With GGA-PBEsol, we obtain for neutral magnesium on the rhodium site (Mg<sub>Rh</sub>) (next to 2 In and 6 Mg) in Mg<sub>2</sub>Rh<sub>3</sub>In (Cmmm, no. 65) (54-atom cell, from the pure elements) (remark: doubtful) a formation energy of 0.12 eV.

Calculations on the (010) PdAu<sub>2</sub>Sn<sub>4</sub> surface (C2/m, no. 12) (4.2 Å film) with r2SCAN+SOC (remark: doubtful: it includes the strain energy of another functional's geometry) yield a surface energy σ of 0.70 J m⁻².

Experiment gives ZnSe (cubic, F-43m) an electron affinity of 4.09 eV. With GGA-PBEsol, we obtain for the (11-20) surface of ZnSe (R3m) (4.0 Å film) a CBM depth below vacuum of 3.26 eV.

With r²SCAN, we obtain for a neutral W-on-Mo antisite (site 2 of 3) in W7Mo5 (Cmmm) (24-atom cell, Mo-rich) a formation energy of 0.00 eV.

With vdW-DF3-opt1, we obtain for a tantalum dopant on an antimony site (Ta<sub>Sb</sub>) in Cu<sub>3</sub>SbSe<sub>4</sub> (I-42m, no. 121) (1 in 4) (remark: doubtful: it includes the strain energy of another functional's geometry) a substitution energy of -1.02 eV.

Calculations on Al5InN5As (Cm) with r²SCAN yield a m<sub>h</sub>* (harmonic average over directions) of 0.494 m0 and a formation energy referenced to the P31m phases of In<sub>6</sub>N<sub>5</sub>As and Al<sub>6</sub>N<sub>5</sub>As of 47.63 meV per atom.

Calculations on the (311) face of Cr (elemental chromium) (Im-3m, no. 229) (11.5 Å film) with HLE17 yield a density of electronic states g(E) within roughly 0.2 eV on either side of the Fermi level of 1.008 states/eV per atom.

Calculations on a neutral boron vacancy (V<sub>B</sub>) (8-fold site) in ScRh<sub>3</sub>B<sub>4</sub> (P6<sub>3</sub>/m, no. 176) (32-atom cell) with HSEsol yield a density of electronic states g(E) within roughly 0.4 eV on either side of the Fermi level of 0.198 states/eV per atom.

With HSE, we obtain for a thin film exposing the (10-10) face of BaO (baria) (about 8 Å thick) an E<sub>vac</sub> − E<sub>VBM</sub> of 3.47 eV.

Calculations on Mg<sub>2</sub>Zn<sub>3</sub>SSe<sub>4</sub> (Cm, no. 8) with HSEsol yield an electron effective mass m* of 0.17 m0.

Calculations on the (100) surface of Zn5SeTe4 (I-4m2) (8.5 Å film) with HISS yield a CBM depth below vacuum of 3.21 eV.

With r2SCAN+SOC, we obtain for the (110) surface of YTaO4 (Pmn21) (9.7 Å film) (remark: doubtful: the cells may differ in a second way, such as a distortion that only some of them made, so their differences needn't come from the stated change) a CBM depth below vacuum of 2.36 eV.

With MACE-MPA-0 (machine-learned potential), we obtain for LaY<sub>3</sub>Si<sub>4</sub> (Amm2, no. 38) a polycrystalline shear modulus in the Voigt-Reuss-Hill approximation of 54.90 GPa, a Hill Young's modulus E<sub>H</sub> of 132.1 GPa, a highest Γ-point phonon frequency of the simulation cell of 340.6 cm-1, a formation energy referenced to the Cmcm phases of LaSi and YSi of 26.65 meV per atom, a Voigt-Reuss-Hill Poisson ratio ν<sub>VRH</sub> of 0.203 and a longitudinal sound velocity v<sub>l</sub> (polycrystalline) of 5.586 km s⁻¹.

With HSE, we obtain for a neutral Pt vacancy (next to 8 Al and 2 Ir) in IrPt2CuAl8 (C222) (36-atom cell, from the pure elements) (remark: doubtful: it includes the strain energy of another functional's geometry) a formation energy of 2.20 eV.

With GGA-PBEsol, we obtain for the (100) TiTaW<sub>4</sub> surface (Cmmm, no. 65) (6.7 Å film) a theoretical VBM–CBM gap of 0.00 eV.

Calculations on the (001) Nb<sub>4</sub>Au surface (C2/m, no. 12) (21.7 Å film) with LDA (remark: doubtful: it includes the strain energy of another functional's geometry) yield a surface energy σ of 2.65 J m⁻².

Calculations on the (110) Ba<sub>2</sub>Ta<sub>2</sub>O<sub>7</sub> surface (C2/m, no. 12) (18.6 Å film) with HSE yield a surface energy σ of 0.42 J m⁻².

Calculations on the (10-10) V<sub>2</sub>W surface (P6<sub>3</sub>/mmc, no. 194) (8.5 Å film) with r²SCAN yield a work function of 4.52 eV.

With WC, we obtain for the (100) surface of LaCoSb2 (P4/nmm) (8.7 Å film) (remark: doubtful: it includes the strain energy of another functional's geometry) a surface energy σ of 1.01 J m⁻².

With r2SCAN+rVV10, we obtain for TiSn<sub>2</sub>PtSe<sub>8</sub> (P3m1, no. 156) a theoretical energy separation between the highest filled and lowest empty states of 0.039 eV.

With r2SCAN+SOC, we obtain for a neutral Mg vacancy in MgZr4InC2 (P-6m2) (32-atom cell) a density of electronic states g(E) within roughly 0.4 eV on either side of the Fermi level of 0.482 states/eV per atom.

Calculations on a thin film exposing the (101) face of RbIF (about 8 Å thick (on the ordered crystal's own axes), with Cs for the outermost Rb) with r²SCAN yield an E<sub>vac</sub> − E<sub>VBM</sub> of 4.17 eV.

Calculations on the (001) MnAlSi surface (P4/nmm, no. 129) (11.4 Å film) with GGA-PBEsol yield a density of electronic states g(E) within roughly 0.2 eV on either side of the Fermi level of 0.637 states/eV per atom, a near-E<sub>F</sub> spin polarization of -28.03 % and a highest spin magnetic moment among all atomic sites of 1.703 μB.

Calculations on a thin film exposing the (010) face of NiCu<sub>2</sub>Al<sub>2</sub> (about 7 Å thick ({001} on the underlying tetragonal axes), with Sn for the outermost Al) with LDA (remark: doubtful) yield a density of electronic states g(E) within roughly 0.2 eV on either side of the Fermi level of 0.450 states/eV per atom.